IGZO in P2/m, monoclinic, substitutional vanadium impurity at the Ga site, spin-1/2 centre with charge +1 and pseudo-Cs symmetry, Ga/Zn row-ordered structure / r2SCAN on HSE06 geometries / summed spin population Σρ(Ga): 0.00 electrons / summed spin population Σρ(In): 0.01 electrons / summed spin population Σρ(O): 0.03 electrons / summed spin population Σρ(V): 0.96 electrons / summed spin population Σρ(Zn): 0.01 electrons